Calculated properties

RuAl(110) surface carrying 1.0 Cl atoms per nm² on its terrace, etch step *Al + *Cl → AlCl(g) (the Al is an adatom, and takes Cl from the terrace), 1.00 nm² cell
functional: r2SCAN+rVV10
remark: r2SCAN+rVV10's magnetism here may be an artefact
interatomic Al-Cl distance in the activated complex (bond made by the reaction): 2.41 angstrom
r‡(Ru-Cl), shorter of two cleaved bonds: 3.16 angstrom
Ru–Cl distance at the saddle point, longer of two bonds broken by the reaction: 3.18 angstrom
minimum possible magnitude of the TS imaginary frequency: 97 cm⁻¹